* pristine (10-10)-oriented slab of wurtzite-phase ZnO, surface Zn atom (bonded to 3 O, and to Br of the adsorbate; level with the adsorbate-free surface's top heavy atom; Zn-O 1.94 to 2.08 Å, Zn-adsorbate Br 2.43 Å) beside reacted HBr (split into Br (on Zn) and H (on O)), θ = 0.75 nm⁻²: r2SCAN ΔSCF on r2SCAN+rVV10 geometries (remark: its lab check passed, but had no case like this; other products may be lower) Zn 2p3/2 CLS relative to the substrate component 0.88 eV, Zn 2p3/2 BE shift from the substrate line (initial-state part only) 0.76 eV, Zn 2p3/2 XPS shift due to final-state effects, measured from the substrate's own peak 0.12 eV